1. Li3InRh2O6 [C2/m]: r2SCAN meta-GGA electrons per atom (filled shells, In 5s) 0.6, band centre from the valence band top (filled shells, In 5s) -5.70 eV, electrons per atom (filled shells, In 5p) 0.7, band centre from the valence band top (filled shells, In 5p) -5.11 eV, electrons per atom (filled shells, Rh 4d) 7.4, band centre from the valence band top (filled shells, Rh 4d) -2.10 eV
2. ordered PdSn0.5Ge0.5 [P2_1/c]: r2SCAN meta-GGA electrons per atom (filled shells, Ge 4s) 1.5, band centre from the Fermi level (filled shells, Ge 4s) -8.93 eV, electrons per atom (filled shells, Ge 4p) 2.6, band centre from the Fermi level (filled shells, Ge 4p) -3.86 eV
3. Pd6Cu5Ag [Cmmm]: r2SCAN meta-GGA electrons per atom (filled shells, Pd 4d) 9.5, band centre from the Fermi level (filled shells, Pd 4d) -2.45 eV, electrons per atom (filled shells, Cu 3d) 9.8, band centre from the Fermi level (filled shells, Cu 3d) -2.11 eV, electrons per atom (filled shells, Ag 4d) 9.8, band centre from the Fermi level (filled shells, Ag 4d) -4.48 eV
4. La2TiPdAs2O2 [P-4m2]: r2SCAN meta-GGA electrons per atom (filled shells, O 2p) 4.7, band centre from the valence band top (filled shells, O 2p) -4.13 eV